r²SCAN+rVV10 predicts that the monoclinic PdNb2S6(20-1) surface (C2/m, monoclinic) has a surface formation energy of 0.20 J/m2. r2SCAN gives cubic MnCa6O8 (Fm-3m, cubic) a shear modulus of 77 GPa and a tensile modulus of 189 GPa. r²SCAN with independent particles and HSE06's gap gives K2NiF4-type SnBa2O4 (gap: HSE06, wavelength: 589, thickness: 500) a spread of the absorption onset energy E_onset between polarisations of 0.02 eV, an abs. coeff. (589 nm) of 0.00 per μm, a photovoltaic efficiency limit for an absorber thickness of 500 nm of 0.0 %, an electronic contribution to the relative permittivity at the independent-particle level of 3.78 and an Abbe number (ν_d) of 37.3. r²SCAN+rVV10 predicts that tetragonal Ru2W (I41/amd, tetragonal) has a shear modulus of 138 GPa and a tensile modulus of 365 GPa. r²SCAN with independent particles and HSE06's gap, at long wavelengths predicts that B-Ta2O5 (C2/c) has a long-wavelength birefringence in the independent-particle approximation of 0.132 and a static refractive index in the independent-particle approximation of 2.18. Experiment gives Ta2O5 (phase not stated) a refractive index of 2.24 (single crystal, at 514.5 nm). r2SCAN gives C14 Co2Mg (P63/mmc, hexagonal) a largest atom-resolved magnetic moment of 1.87 Bohr magnetons, a magnetization of 0.94 T, a magnitude of the spin polarisation P at the Fermi energy of 61 % and an energy by which FM order is favored over the best competing order of 67 meV per magnetic atom. anisotropic Eliashberg theory in PBEsol gives monoclinic In3Se2S2 (C2/m, monoclinic) a superconducting critical temperature T_c (anisotropic Migdal–Eliashberg) of 0.7 K. r2SCAN predicts that cubic Mo3W (Fm-3m, cubic) has a calculated electronic band gap of 0.00 eV. r2SCAN predicts that the (130) surface of Zr3CdO (Cmcm) has a surface formation energy of 1.57 J/m2. r²SCAN+rVV10 gives orthorhombic ZnBaCl4 (Pnna, orthorhombic) a lattice thermal conductivity along the a axis at 300 K from the Boltzmann transport equation with r2SCAN of 0.74 W/(m·K), a lattice thermal conductivity along the b axis at 300 K (BTE, r2SCAN) of 0.66 W/(m·K), a phonon thermal conductivity along the c axis at 300 K from r2SCAN Boltzmann transport calculations of 0.49 W/(m·K), a κ-weighted median phonon MFP (r2SCAN, BTE, 300 K) of 9.6 nm, an average lattice thermal conductivity κ_L at 300 K without isotope scattering (Boltzmann transport equation, r2SCAN) of 0.63 W/(m·K) and a four-phonon contribution to the total scattering rate of heat-carrying phonons at 300 K (BTE, r2SCAN) of 23.6 %. r2SCAN predicts that BaBiSb (P21/m) has a formation energy per atom of -0.85 eV atom⁻¹. r2SCAN gives the orthorhombic Sc4GeS2(011) surface (Cmcm, orthorhombic) a surface formation energy of 1.11 J/m2. TASK gives chalcopyrite SnCdP2 a calculated electronic band gap of 1.43 eV. As measured, it has a band gap of 1.17 eV (chalcopyrite, 298 K, direct). r2SCAN gives the (21-31) surface of La3AlO6 (R-3) (remark: may be polar) a surface formation energy of 1.01 J/m2. r²SCAN+rVV10 gives monoclinic GeOHCl (C2/m, monoclinic) a highest zone-centre vibrational wavenumber excluding the longitudinal-optical (LO) shift of 3661 cm⁻¹. Boltzmann equation in the hybrid HSE06 predicts that monoclinic MnMgGe2O6 (C2/c, monoclinic) (remark: without scattering by spins) has a max/min LTC anisotropy at 300 K (DFT-HSE06 + BTE) of 1.93, a lattice contribution to the thermal conductivity at 300 K, minimized over direction (Boltzmann equation, HSE06 hybrid functional) of 4.90 W/(m·K) and an average lattice thermal conductivity at 300 K (HSE06) of 6.62 W/(m·K). r2SCAN predicts that hexagonal Sn6Mn6Zr (P6/mmm, hexagonal) has an incompressibility of 69 GPa. r2SCAN predicts that PdSbAs (P213) has a mean atomic volume of 20.6 Å^3/atom. rev-vdW-DF2 gives tetragonal Ru2ThSi2 (I4/mmm, tetragonal) a net magnetization of 0.00 μB per atom. HSE06 predicts that Ruddlesden-Popper PbBa2O4 has a formation energy per atom of -2.00 eV atom⁻¹. DD-r²SCANH with spin-orbit coupling predicts that orthorhombic RhLaO3 (Pnma, orthorhombic) has a calculated electronic band gap of 1.74 eV. In experiments on it, the band gap is 1.35 eV. r2SCAN predicts that orthorhombic AuCuS (Cmcm, orthorhombic) has a mean atomic volume of 20.6 Å^3/atom. r2SCAN gives rhombohedral Zr4HfN5 (R-3m, rhombohedral) a mean atomic volume of 12.0 Å^3/atom. Meep, on r²SCAN+U with the gap of HSE06 gives monoclinic Mn2CuO5 (C2/c, monoclinic) a WGP extinction ratio at λ = 365 nm of 10.5 dB and a transmittance of the wire-grid polarizer at 365 nm of 81 %.